Simulation summary

r2SCAN+rVV10//rev-vdW-DF2 run on the reaction AlH(CH3)F* → AlHF* + CH3* on Al/Ru-terminated RuAl(110) (remark: the same calculation in rev-vdW-DF2 missed its lab check; only an estimate, as no saddle converged; the slab's lower magnetic state isn't used) finished: activation barrier from the adsorbed reactant = 0.04 eV, energy of the transition state relative to the gas-phase reactant = -3.08 eV
r2SCAN+rVV10//rev-vdW-DF2 run on CHC(ads) → CH(ads) + C(ads) on tetragonal MoSi₂(110) with mixed Mo–Si termination (remark: the same calculation in rev-vdW-DF2 missed its lab check) finished: activation barrier from the adsorbed reactant = 1.09 eV
RPBE//rev-vdW-DF2 run on dissociation of adsorbed CH₂CH into adsorbed CH₂ and CH on Al/Cu-terminated η2-CuAl(001) (axis setting b < c < a) finished: activation barrier from the adsorbed reactant = 1.78 eV
rev-vdW-DF2 run on reaction Ru(Me-amd)2(CO)2* → Ru(Me-amd)2(CO)* + CO* on Ru(0001) precovered with 5.7 CO per nm², 1.59 nm² cell, Me-amd: N,N'-dimethylacetamidinate (remark: this method missed its lab check on clean surfaces' barriers) finished: activation barrier from the adsorbed reactant = 0.36 eV, energy of the transition state relative to the gas-phase reactant = -4.19 eV
rev-vdW-DF2 run on reaction ScCp3* → ScCp2* + (Cp)* on Al/Sc-terminated Al3Sc(111) precovered with 3.4 C2H5 per nm², slab area 2.03 × 10⁻¹⁴ cm² per cell (remark: this method missed its lab check on clean surfaces' barriers; the layer rearranges into a higher form than its reference, and a lower one may exist; only an estimate, as no saddle converged) finished: activation barrier from the adsorbed reactant = 0.03 eV
rev-vdW-DF2 run on the reaction CH2N* → CH2* + N* on Co/Si-terminated CoSi2(110) (remark: this method missed its lab check) finished: activation barrier from the adsorbed reactant = 1.30 eV
r2SCAN+rVV10//rev-vdW-DF2 run on surface reaction SiClN(CH₃)₂* → SiN(CH₃)₂* + Cl* on the Si-terminated MnP-type RhSi(011) surface (axes b < a < c) (remark: the same calculation in rev-vdW-DF2 missed its lab check) finished: activation barrier from the adsorbed reactant = 0.74 eV
optB88-vdW//rev-vdW-DF2 run on the reaction CH3C(CH)NCHCH* → CH3CCH* + CHCHN* on Ni/Si-terminated NiSi(010) (axes b < a < c) (remark: the same calculation in rev-vdW-DF2 missed its lab check) finished: activation barrier from the adsorbed reactant = 1.19 eV